Calculated properties

| Formula | Space group | System | Functional | Remark | Result |
|---|---|---|---|---|---|
| amorphous InGaZnO_x (In/Ga/Zn molar ratio 10/1/1) | - | O atom (bonded to 3 In and 1 Ga at 1.85 to 2.23 Å), sample 4, generated by quenching, no defect introduced | HSE06 on r2SCAN geometries | such values missed their lab check; a learned potential made the glass | C_Q(¹⁷O) 2.17 MHz |
| molybdenum phosphide | P6̄m2, no. 187 | freestanding 1.18-nm-diameter nanowire oriented along the [0001] direction, wire stoichiometry Mo₁₂P₁₂, 24 atoms in the 1D unit cell, temperature 300 K, axial current flow | RPBE on rescaled r2SCAN geometries | not checked against measurements | ballistic conductance for a Fermi level shift of -0.2 eV 13.3 G₀; ballistic conductance for a Fermi level shift of -0.1 eV 10.6 G₀; ballistic conductance for a Fermi level shift of +0.1 eV 10.5 G₀; ballistic conductance for a Fermi level shift of +0.2 eV 11.8 G₀ |